Computed values

Task: estimate the HSE06 result for CmO2 [Fm-3m, #225] (-1% equibiaxial strain in (111)).
Answer: largest spin moment on one atom 6.046 μB